compound; symmetry; system; method; remark; result
DyCuPb; P4/nmm; -; PET-OMat-S (machine-learned potential); -; volume 26.0 Å³ per atom
Ta2IrAl3; No. 194; P = 16 GPa; r2SCAN; -; "lattice constant a 5.009 Å; lattice constant c 7.872 Å; density 12.33 g/cm³; mean distance to the nearest neighbour 2.577 Å; shortest distance from Ta to its first shell of neighbours 2.828 Å; longest distance from Ta to its first shell of neighbours 3.097 Å"
CuNi2IO6; No. 146; -; PBEsol; -; "density 6.442 g/cm³; mean distance to the nearest neighbour 1.963 Å; lattice constant a 5.210 Å; mean distance from the Cu site to its 6 nearest neighbours 2.146 Å"
Mo3Te2S2; No. 12; -; r2SCAN; doubtful: it includes the strain energy of another functional's geometry; energy of formation -0.39 eV per atom
MnFePt2Ni4; No. 115; -; N12; -; net moment 1.08 μB per atom
CaTl2Se2O8; No. 166; -; SOGGA; -; energy of formation -1.23 eV per atom
C10H10Cl2HgN6O2; No. 2; -; LDA; doubtful; hole mass (harmonic mean over directions) 1.792 m_e
Mn5Sn6; No. 71; fixed Mn5Ga6 cell; PBEsol+DMFT; -; "largest lasting moment of a d shell in the paramagnet 1.376 μB; largest instantaneous moment of a d shell 2.216 μB; mass enhancement of the quasiparticles 2.425"
BeMg7S6Se2; No. 156; -; HSE06; -; "calculated smallest direct gap 3.720 eV; hole mass (harmonic mean over directions) 0.686 m_e"
Cu2HgSnSSe3; Aem2; -; r2SCAN; -; "reflectance at 589 nm 26.89 %; refractive index at 589 nm 2.656; extinction coefficient at 589 nm 1.080; refractive index at 193 nm 2.011; extinction coefficient at 193 nm 1.568"
Ta2Co3Al; No. 65; -; MACE-MPA-0 (machine-learned potential); -; energy of formation -0.28 eV per atom
Nb3Ru4Ti; No. 139; -; PBEsol; -; "density 10.01 g/cm³; mean distance to the nearest neighbour 2.672 Å; lattice constant a 4.301 Å; lattice constant c 13.11 Å; mean distance from the Ti site to its 14 nearest neighbours 2.845 Å"
CsSrBi; No. 129; P = 3 GPa; GLLB-SC; -; hole mass (harmonic mean over directions) 0.875 m_e
LuLi4; No. 87; -; HSE03; -; density of states within about 0.2 eV of the Fermi level 0.567 states/eV per atom
W6Si3C2N; No. 3; (001) biaxial strain, ε = +0.5%; HSE06; -; calculated band gap 0.00 eV
Sn7Te; No. 225; -; PBEsol; -; lowest optical phonon at the zone centre (negative if imaginary) 14.27 cm⁻¹
Al2Bi2Se5; P-3m1; on the lattice of In2Bi2Se5; r2SCAN+rVV10; -; "mean distance to the nearest neighbour 2.803 Å; mean distance from the Al site to its 6 nearest neighbours 2.786 Å"
Pt4NiCu5; P4/mmm; +2% biaxial strain in the (001) plane, other dimensions held; LAK; doubtful; "density of states within about 0.2 eV of the Fermi level 0.807 states/eV per atom; spin polarisation near the Fermi level -33.78 %; largest spin moment on one atom 0.747 μB"
BiAsTe; No. 62; fixed BiAsSe cell; r2SCAN; -; density of states within about 0.4 eV of the Fermi level 0.131 states/eV per atom
MoWCoNi2Si4; No. 5; P = 12 GPa; r2SCAN; -; calculated band gap 0.00 eV
FeCo2Ni9; No. 123; -; LDA; -; net moment 0.94 μB per atom
La4PtO8; Cmmm; at 1.5 GPa; HSE06+BSE; doubtful; binding energy of the lowest direct exciton 1.200 eV
CaGeBr6; Fm-3m; on the lattice of SrGeBr6; HSE12; -; calculated smallest direct gap 1.242 eV
Cd5Hg2Te7; R3m; -; Stillinger-Weber (force field); -; bulk modulus 43 GPa
Ni7Ge; No. 187; -; PBEsol; -; "density of states within about 0.2 eV of the Fermi level 1.549 states/eV per atom; spin polarisation near the Fermi level -59.75 %; largest spin moment on one atom 0.531 μB; shear modulus (Hill average) 79.60 GPa; Young's modulus (Hill average) 213.2 GPa; elastic constant C11 342.3 GPa"
ScBi; No. 221; -; WC; -; energy of formation -0.50 eV per atom
MnIr2Sn; No. 225; fixed MnIr2Ga cell; PBEsol; -; calculated band gap 0.00 eV
C20H20S2; No. 2; -; GW (G0W0@HSE06); -; calculated smallest direct gap 4.842 eV
Sc2Pt6B; No. 225; -; PBEsol; -; calculated band gap 0.00 eV
ordered Mg0.8Zn0.2Te; No. 166; -; HSE06; -; calculated band gap 0.34 eV
KRb5Ag2Br4; No. 12; -; r2SCAN+SOC; doubtful; hole mass (harmonic mean over directions) 1.600 m_e
ordered NiGe0.5Si0.5; No. 11; (001) biaxial strain, ε = -1%; r2SCAN; -; "lattice constant a 5.181 Å; lattice constant b 3.332 Å; lattice constant c 5.780 Å; density 7.259 g/cm³; mean distance to the nearest neighbour 2.286 Å; shortest distance from Si to its first shell of neighbours 2.256 Å"